First-principles data

Q: What does r2SCAN give for Nb (Im-3m) (in shear on (123) along [11-1], other stresses relaxed) (remark: the structure may change to another form before the highest stress)?
A: The length of the most stretched Nb–Nb bond at 1.92% shear strain is 2.893 Å, the length of the most stretched Nb–Nb bond at 2.4% shear strain is 2.901 Å, the length of the most stretched Nb–Nb bond at 3.5% shear strain is 2.919 Å, the length of the most stretched Nb–Nb bond at 7% shear strain is 2.980 Å, the length of the most stretched Nb–Nb bond at 10.5% shear strain is 3.047 Å and the length of the most stretched Nb–Nb bond at 14% shear strain is 3.106 Å.